First-principles data

## Ca$_{4}$Ru$_{6}$O$_{19}$ in I23, #197
r2SCAN results
bulk modulus: 106 GPa

## 2H delafossite AuAlO$_{2}$
r2SCAN+rVV10 results
bulk modulus: 201 GPa

## Sr$_{2}$CuO$_{4}$ in I4/mmm, #139
r2SCAN+rVV10 results
bulk modulus: 126 GPa

## ThSe in Fm$\bar{3}$m, #225
r2SCAN results
bulk modulus: 107 GPa
measured: bulk modulus = 125 GPa

## Ta$_{4}$SiTe$_{4}$ in Pbam, #55
r2SCAN+rVV10 results
bulk modulus: 31 GPa

## TlAlI4 in P21/c
r2SCAN+rVV10 results
bulk modulus: 11 GPa

## ScInSe$_{2}$ in R$\bar{3}$m, #166
r2SCAN results
bulk modulus: 45 GPa

## Ag$_{16}$Cu$_{8}$OsO$_{4}$(PO$_{4}$)$_{7}$ in P1, #1
r2SCAN results
bulk modulus: 72 GPa

## Sc$_{3}$InO$_{6}$ in R3, #146
r2SCAN results
bulk modulus: 186 GPa

## TlCrTe$_{2}$ in P$\bar{3}$m1, #164
r2SCAN results
bulk modulus: 41 GPa

## CdZnSn$_{2}$As$_{4}$ in I$\bar{4}$, #82
r2SCAN results
bulk modulus: 58 GPa

## Mo$_{3}$Rh$_{4}$ in P2$_{1}$/m, #11
r2SCAN results
bulk modulus: 288 GPa

## Ba$_{3}$AlSb$_{3}$ in Cmce, #64
r2SCAN results
bulk modulus: 33 GPa

## P4S5 in P21
r2SCAN+rVV10 results
bulk modulus: 12 GPa

## LaIrCu in Pnma
r2SCAN results
bulk modulus: 109 GPa

## ScNbFe$_{4}$ in F$\bar{4}$3m, #216
r2SCAN results
bulk modulus: 136 GPa

## Rb$_{3}$Tl$_{3}$Bi$_{2}$ in Cmcm, #63
r2SCAN+rVV10 results
bulk modulus: 16 GPa

## CaZnAl$_{3}$ in I4mm, #107
r2SCAN results
bulk modulus: 67 GPa

## Ti2CdC in P63/mmc
r2SCAN results
bulk modulus: 124 GPa

## MgZnSnO$_{4}$ in Imma, #74
r2SCAN results
bulk modulus: 155 GPa

## FeCo$_{4}$Ni$_{8}$ in C2/m, #12
r2SCAN results
bulk modulus: 215 GPa

## NdNiSnH in Pnma
r2SCAN+rVV10 results
bulk modulus: 94 GPa

## Pd$_{6}$BiSb in Pmma, #51
r2SCAN results
bulk modulus: 148 GPa

## Ti$_{2}$V$_{2}$C$_{3}$ in C2/m, #12
r2SCAN results
bulk modulus: 214 GPa